Simulation summary

When HfMn2As2 (I4/mmm) is calculated with rSCAN, the density of states within about 0.2 eV of the Fermi level is 0.755 states/eV per atom.
We ran DFT (r2SCAN) on AlY₃N (#221) and found that its density of states within about 0.2 eV of the Fermi level is 0.399 states/eV per atom, its shear modulus (Hill average) is 72.16 GPa, its Young's modulus (Hill average) is 172.2 GPa, its elastic constant C11 is 194.2 GPa, its elastic constant C12 is 43.37 GPa and its elastic constant C44 is 70.06 GPa.
When SrN (strontium mononitride) (#12) is calculated with DFT (LDA), the density of states within about 0.2 eV of the Fermi level is 0.528 states/eV per atom.
We ran OFR2 on NiSi (Pmmn) (+2.4% shear strain between [100] and [001]) and found that its density of states within about 0.2 eV of the Fermi level is 0.274 states/eV per atom, its mean Fermi velocity is 5.844 10⁵ m/s, its energy relative to the unstrained cell is 2.423 meV/atom and its shear stress is 2.873 GPa.
We ran HISS on PtBa₄ (#221) (+0.75% biaxial strain in the (001) plane) and found that its density of states within about 0.2 eV of the Fermi level is 0.744 states/eV per atom, its energy relative to the unstrained cell is 0.535 meV/atom and its mean in-plane stress, positive in tension is 0.243 GPa.
We ran DFT (PBEsol) on HgBaSi (#194) and found that its density of states within about 0.2 eV of the Fermi level is 0.307 states/eV per atom, its shear modulus (Hill average) is 29.62 GPa, its Young's modulus (Hill average) is 73.91 GPa, its elastic constant C11 is 103.4 GPa, its elastic constant C12 is 31.27 GPa and its elastic constant C13 is 30.13 GPa.
When Ru₃V₂Y (#123) (at 3 GPa) is calculated with DFT (LDA), the density of states within about 0.2 eV of the Fermi level is 0.868 states/eV per atom.
When NiTmGe (#194) is calculated with HISS, the density of states within about 0.2 eV of the Fermi level is 0.503 states/eV per atom, the spin polarisation near the Fermi level is -1.74 % and the largest spin moment on one atom is 1.999 μB.
When NbHf₂Se₂Te₄ (#156) (+1.5% biaxial strain in the (0001) plane) is calculated with revTPSS, the density of states within about 0.2 eV of the Fermi level is 0.413 states/eV per atom.
We ran BLYP on LiTiPb2O6 (R3) (+1.5% uniaxial strain along [1-100]) and found that its density of states within about 0.2 eV of the Fermi level is 0.295 states/eV per atom.
We ran DFT (PBEsol) on PdU₂C₂ (#139) and found that its density of states within about 0.2 eV of the Fermi level is 1.888 states/eV per atom, its spin polarisation near the Fermi level is 66.99 %, its shear modulus (Hill average) is 44.57 GPa, its Young's modulus (Hill average) is 123.0 GPa, its elastic constant C11 is 205.5 GPa and its elastic constant C12 is 168.2 GPa.
When Zn₃FeLu₄ (#123) (on the lattice of Sc4FeZn3) is calculated with DFT (r2SCAN), the density of states within about 0.2 eV of the Fermi level is 0.629 states/eV per atom, the shear modulus (Hill average) is 53.92 GPa, the Young's modulus (Hill average) is 141.6 GPa, the elastic constant C11 is 178.3 GPa, the elastic constant C12 is 92.28 GPa and the elastic constant C13 is 108.8 GPa.
When hexagonal WC (P-6m2) (+2.4% uniaxial strain along [1-100]) is calculated with MN15-L, the density of states within about 0.2 eV of the Fermi level is 0.134 states/eV per atom.
We ran SG4 on In3B2SbAs4 (Imm2) (-3.6% uniaxial strain along [100]) and found that its density of states within about 0.2 eV of the Fermi level is 0.155 states/eV per atom.
We ran optB86b-vdW on SrO₄ (strontium superoxide) (#15) (remark: doubtful: the average over energy may be far from the value at the Fermi level itself, and can even change the other way) and found that its density of states within about 0.2 eV of the Fermi level is 1.092 states/eV per atom.
We ran DFT (r2SCAN) on Ti₂TaSe₄Te₂ (#156) (remark: doubtful: the average over energy may be far from the value at the Fermi level itself, and can even change the other way) and found that its density of states within about 0.2 eV of the Fermi level is 0.685 states/eV per atom.
When ScRuSn5 (P4/mmm) is calculated with rMS-RPBEl, the density of states within about 0.2 eV of the Fermi level is 0.489 states/eV per atom.
When Cu₃NiPt₄ (#123) (+3% uniaxial strain along [100], other dimensions held) is calculated with hybrid DFT (HSE06), the density of states within about 0.2 eV of the Fermi level is 0.343 states/eV per atom, the spin polarisation near the Fermi level is -9.81 % and the largest spin moment on one atom is 1.362 μB.
We ran DFT (PBEsol) on CuMo₄Ti₅ (#123) and found that its density of states within about 0.2 eV of the Fermi level is 1.288 states/eV per atom.
When AuNi₃ (#194) (on the lattice of Ni3In) is calculated with DFT (PBEsol), the density of states within about 0.2 eV of the Fermi level is 1.883 states/eV per atom, the spin polarisation near the Fermi level is -77.32 %, the shear modulus (Hill average) is 45.94 GPa, the Young's modulus (Hill average) is 126.6 GPa, the elastic constant C11 is 218.7 GPa and the elastic constant C12 is 151.7 GPa.
When fluorite-type platinum dialuminide (+2% uniaxial strain along [111]) is calculated with LAK, the density of states within about 0.2 eV of the Fermi level is 0.379 states/eV per atom, the mean Fermi velocity is 10.30 10⁵ m/s, the energy relative to the unstrained cell is 3.420 meV/atom and the uniaxial stress, positive in tension is 3.008 GPa.
When Ni₃IrGe₂Si₂ (#6) (+2.4% uniaxial strain along [001], other dimensions held) is calculated with DFT (PBEsol), the density of states within about 0.2 eV of the Fermi level is 0.296 states/eV per atom, the energy relative to the unstrained cell is 5.634 meV/atom and the uniaxial stress, positive in tension is 5.652 GPa.
We ran DFT (LDA) on Nb₃SbC (#63) and found that its density of states within about 0.2 eV of the Fermi level is 0.579 states/eV per atom.
We ran HSE06+D3(BJ) on Ti3S4Te2 (P3m1) and found that its density of states within about 0.2 eV of the Fermi level is 0.189 states/eV per atom.